Formula & Symmetry & Case & Functional & Change in net spin moment caused by a single vacancy [μB] \\
\hline
CaCo₇Al₁₆O₃₂ & #215 & neutral V_O defect & r2SCAN+U & 0.00 \\